Simulation summary

otherwise hydrogen-covered silicon (001)-(2×1) surface, reaction SiH2CH3* + H* → SiH2* + CH4(g) (elimination from an adsorbed fragment; the group's CH3 leaves with the other site's H) at neighbouring atoms of two dimers in one row (Ge-SiH2CH3 and Ge-H), 2.36 nm² cell by HSE06-D3(BJ)//r2SCAN+rVV10 (remark: not checked against measurements) -> ΔE_r at the best site identified, products at infinite separation 0.84 eV
fluorinated monoclinic HfO2(-111), with 18.3 F per nm², reaction Hf(py)* + pyridine(g) → Hf(py)2* (py = pyridine) at a top Hf atom (originally bonded to already come out onto the surface, 6.3 Å from its site, and has 6 F), in a rebuilt form of the surface, 1.31 nm² cell by RPBE//r2SCAN+rVV10 (remark: not checked against measurements; crowded by its periodic images; the surface has many rebuilt forms, and lower ones may exist; the surface is metastable, as it has a lower form) -> energy change on ligand uptake -0.89 eV
amorphous MoO3 with 4.1 OH per nm² (a model of molybdenum's native oxide), reaction O-H* + MoO2Br2 → O-MoO2Br* + HBr, 1.46 nm² cell, gas at 10 Pa by transition-state theory on ωB97M-V//r2SCAN+rVV10 (remark: r2SCAN+rVV10 missed its lab check on sticking probabilities; an upper limit; from a constrained structure, not a true saddle; one patch of a glass that a learned potential made; with estimated vibrations) -> Arrhenius activation energy of the reaction from the adsorbed state at 250 °C 1.01 eV, log10(k/s⁻¹) from the adsorbed state at 250 °C 3.0, decadic logarithm of the reaction probability per incident molecule at 250 °C -9.0
HfSi [Pnma], single Hf self-diffusion hop by the vacancy mechanism, 3.33 Å jump with fractional vector -0.35, 0.5, 0.25 by PBEsol + a wind-force scattering model (remark: the same calculation in r2SCAN missed its lab check; its sign is often wrong in transition metals) -> electron-wind parameter K = ρZ_wind for I ∥ jump vector, counted negative when the wind drives the atom along the electron flow -67 μΩ·cm